Formula; Case; Theory; Remark; Adsorption energy before reaction (negative if bound) [eV]; Reaction energy (from the separated reactants to the separated products) [eV]; Reaction energy (from the separated reactants to the adsorbed products, before desorption) [eV]; Desorption energy of the gaseous product [eV]
α-cristobalite SiO2(101) with 4.9 single silanols per nm²; "reaction O-Sn(NMe2)3* + N2H4 → O-Sn(NMe2)2(NHNH2)* + HNMe2 (co-reactant's ligand exchange; following O-H* + Sn(NMe2)4 → O-Sn(NMe2)3* + HNMe2; the grafted Sn is bonded to one O of the surface), 1.63 nm² cell"; HSE06-D3(BJ)//r²SCAN+rVV10 with a ωB97M-V cluster correction; not checked against measurements; -0.78; -0.07; -0.68; 0.61